| Compound | Symmetry | Method | ΔH_f [eV/atom] |
|---|---|---|---|
| Au4Al | Cmmm | PET-OMAD-S (machine-learned potential) | -0.18 |